Calculated properties

The (100) surface of AuCu3 in I4/mmm (3.7 Å film) was studied in r2SCAN+SOC, where its density of states within about 0.2 eV of the Fermi level equals 0.338 states/eV per atom.
Within DFT-r2SCAN, a nanosheet of As3Se4 is found to have a work function of 4.5 eV.
Within DFT-PBEsol, a Cu substitutional on Cd (4-fold site) in Cd2OS in Pnma, #62 (1/16 substitution) (remark: doubtful) is found to have a net spin moment of the cell of 0.380 μB and a largest spin moment on one atom of 0.197 μB.
Within DFT-r2SCAN, a neutral Sr interstitial in SrCu in Pnma (32-atom cell) is found to have a largest shift of a host atom of 3.678 Å.
Within DFT-HSE06, a nanosheet of ScSbSe3 is found to have a theoretical widest gap near the Fermi level of 1.308 eV and a theoretical gap between filled and empty levels of 1.308 eV.
Within DFT-PBEsol, ZnAgPdCa in R3m, #160 is found to have an elastic constant C13 of 28.84 GPa, an elastic constant C33 of 58.07 GPa, an elastic constant C44 of 19.95 GPa, a Poisson's ratio (Hill average) of 0.298, a longitudinal speed of sound in a polycrystal of 3.673 km/s and a transverse speed of sound in a polycrystal of 1.970 km/s.
MgSc6SnN8 in P-42m was studied in DFT-HSE06, where its lattice constant a equals 4.873 Å and its lattice constant c equals 9.661 Å.
CoAg in P-3m1 was studied in EAM (force field) (remark: without LO-TO splitting), where its highest zone-center phonon equals 279 cm-1.
La3Pt4ZnCd3 in Cm was studied in PET-OMAD-S (machine-learned potential), where its shear modulus (Hill average) equals 14.93 GPa, its Young's modulus (Hill average) equals 42.43 GPa, its highest zone-centre vibration of the computed cell equals 173.5 cm⁻¹, its energy of mixing from La3Pt4Zn4 and La3Pt4Cd4 in the Immm structure equals 3.369 meV/atom, its Poisson's ratio (Hill average) equals 0.421 and its longitudinal speed of sound in a polycrystal equals 3.159 km/s.
Within DFT-PBEsol, a (0001)-oriented CdO surface in P63/mmc, #194 (4.7-Å-thick slab) is found to have an electron affinity of 4.8 eV.
Within N12, Y2ScIrGa3Ge2 in Amm2 is found to have a theoretical band gap of 0.0 eV.
A Sn substitutional on Bi in BiYO3 in C2/c, #15 (1/8 substitution) was studied in r2SCAN+D3(BJ), where its net spin moment of the cell equals 1 μB and its largest spin moment on one atom equals 0.142 μB.
Within DSH, a neutral Zn antisite on the Cd site (site 1 of 2) in Zn4Cd2MgO7 in Cm, #8 (42 atoms per supercell) is found to have a theoretical widest gap near the Fermi level of 3.148 eV and a theoretical gap between filled and empty levels of 3.148 eV.
Within WC, a (11-20)-oriented Y5N surface in R-3m, #166 (6.9-Å-thick slab) is found to have a density of states within about 0.2 eV of the Fermi level of 1.316 states/eV per atom.
a (100)-oriented Ir2Fe surface in C2/m, #12 (9.3-Å-thick slab) was studied in DFT-PBEsol (remark: not the ground state), where its work function equals 5.2 eV.
Within DFT-HSE06, a (11-20)-oriented Rb3HCl2 surface in P-3m1, #164 (9.0-Å-thick slab) is found to have a distance between the film's outermost nuclei of 7.008 Å and a shortest distance between two atoms of 2.824 Å.
Within DFT-r2SCAN, a Sc substitutional on Ti in Zn6AgTi in P4/mmm, #123 (1/4 substitution) is found to have a substitution energy of -0.4 eV.
a (001)-oriented Ag2Ca3F8 surface in P2/m, #10 (9.6-Å-thick slab) was studied in vdW-DF3-opt1, where its ionization potential equals 6.4 eV.
A Co substitutional on Si in C40 CrSi2 in P6222, #180 (1/18 substitution) was studied in r2SCAN+SOC, where its theoretical gap between filled and empty levels equals 0.000 eV.
a (11-20)-oriented RhLiRbF6 surface in P312, #149 (7.9-Å-thick slab) was studied in DFT-r2SCAN, where its surface energy equals 0.8 J/m2.
a (11-20)-oriented CdBaOS surface in P63mc, #186 (8.3-Å-thick slab) was studied in HISS, where its electron affinity equals 1.9 eV.
FeMgRbCsH6 in P3m1, #156 was studied in DFT-r2SCAN, where its elastic Debye temperature equals 273.1 K.
Within DFT-PBEsol, a (110)-oriented HgCu2GeS2Te2 surface in Fmm2, #42 (8.7-Å-thick slab) is found to have a mean distance to the nearest neighbour of 2.353 Å, a distance between the film's outermost nuclei of 8.234 Å and a shortest distance between two atoms of 2.181 Å.
Within DFT-HSE06, Ag substituting for Au in Mg2YAu2 in I4/mmm (1 in 10) is found to have a density of states within about 0.4 eV of the Fermi level of 0.453 states/eV per atom.
Within HLE16, double perovskite La2MgGeO6 is found to have a theoretical widest gap near the Fermi level of 1.882 eV and a theoretical gap between filled and empty levels of 1.882 eV.
Within DFT-r2SCAN, a sheet of SnTiO3 is found to have an ionization potential of 5.7 eV.
Within DFT-PBEsol, Al2MnFe in P4/mmm, #123 is found to have a density of states within about 0.4 eV of the Fermi level of 0.896 states/eV per atom, a spin polarisation near the Fermi level of -44.45 % and a largest spin moment on one atom of 2.174 μB.
Within DFT-r2SCAN, Ti3MgN in R-3m, #166 is found to have a lattice constant a of 5.910 Å and a lattice constant c of 7.235 Å.
a (001)-oriented HfGe surface in Fm-3m, #225 (16.1-Å-thick slab) was studied in DFT-PBEsol, where its work function equals 4.4 eV.
Ga5ZnAg6 in C2/m, #12 was studied in DFT-r2SCAN, where its density of states within about 0.4 eV of the Fermi level equals 0.302 states/eV per atom.
A nanosheet of InGeS3 in P-31m, #162 (4 monolayers) was studied in MS0, where its electron affinity equals 4.5 eV.
An As substitutional on C in RbC2O2 in P-1, #2 (1/12 substitution) was studied in PET-OMat-S+D3(BJ) (machine-learned potential), where its substitution energy equals 1.7 eV.